First-principles data

MoRu3 in P63/mmc by MS0 => density of states within about 0.2 eV of the Fermi energy 0.962 states/eV per atom
manganese germanide (Mn2Ge) in P6_3/mmc, under +4.5% shear between [0001] and [11-20] by PBEsol+SOC => magnetic moment 1.78 μB/atom
Co-Pd compound CoPd5 in P-62m, (10-10) plane strained biaxially by +1.5% by HSE06 hybrid DFT (remark: doubtful: the cells may be in different spin or electronic states, so their differences needn't come from the stated change) => magnetic moment 0.66 μB/atom
D019 Ti3Sn by GAM => cell volume per atom 17.9 Å^3/atom